DFT results

Ga3AlP4 [P-43m], Nb on Ga's site, an ordered alloy by r2SCAN with HSE06 band edges (remark: a charge may not be stable) => highest stable charge 2 e, lowest stable charge -1 e
ZrO2 [Pca21], interstitial Si by HSE06 hybrid DFT (remark: a lower state may be missing; this method missed its lab check) => highest stable charge 4 e, lowest stable charge -4 e
ZrSiO4 [I4_1/amd, no. 141], substitutional Ce impurity at the Si site (Ce_Si) by DD-RSH-CAM (remark: the carriers may be the host's own; a charge may not be stable; a further charge may be stable; not checked against measurements) => highest stable charge 2 e
luzonite-type Ga0.75Al0.25As, substitutional Mg impurity at the Ga site (Mg_Ga), chemically ordered alloy by HSE06 hybrid DFT (remark: not checked against measurements) => highest stable charge 0.00 e, lowest stable charge -1 e
ordered In0.25Al0.75As [P-43m, no. 215], substitutional Sn impurity at the As site (Sn_As), chemically ordered alloy by r2SCAN with HSE06 band edges (remark: this method missed its lab check) => highest stable charge 1 e, lowest stable charge -1 e
rhombohedral Bi2Te3 [R-3m], In on Bi's site by HSE06 hybrid DFT (remark: a further charge may be stable; this method missed its lab check) => highest stable charge 0.00 e
Si2CN4 [Aea2, no. 41], substitutional Hf impurity at the Si site (Hf_Si) by r2SCAN with HSE06 band edges (remark: a further charge may be stable) => highest stable charge 0.00 e
iron atom replacing molybdenum next to a missing tellurium atom in a free-standing 2H-MoTe2 monolayer by HSE06 hybrid DFT => highest stable charge 1 e, lowest stable charge -1 e
ordered Ga0.5Al0.5Sb [P-4m2, no. 115], substitutional Rh impurity at the Al site (Rh_Al), chemically ordered alloy by DD-RSH-CAM (remark: a lower state may be missing) => highest stable charge 1 e
Mg3CdTe4 [P-43m], I on Te's site, an ordered alloy by HSE06 hybrid DFT (remark: a further charge may be stable; this method missed its lab check) => highest stable charge 1 e, lowest stable charge -1 e
CdI2-type HfS2, substitutional vanadium impurity at the Hf site by r2SCAN+rVV10 with HSE06 band edges (remark: this method missed its lab check) => highest stable charge 1 e
C-type Sc2O3, Ti in an interstitial position (Ti_i) by HSE06 hybrid DFT (remark: a lower state may be missing; this method missed its lab check) => highest stable charge 4 e, lowest stable charge -1 e